Simulation summary

* HfO2 (Pca21), W on Hf's site, charge -2, spin 1, about C1 symmetry, nucleus: Hf with 7 O at 2.05 to 2.24 Å, 3.39 Å from the atom with the most spin: r²SCAN on HSE06 geometries (remark: hardly checked against measurements for such a metal; this charge is never the stable one; the electron may be partly the host's own; the isotropic part lacks core polarization) isotropic hyperfine coupling constant of ¹⁷⁷Hf 13.8 MHz, dipolar ¹⁷⁷Hf hyperfine coupling constant T (A∥ = a_iso + 2T) -0.33 MHz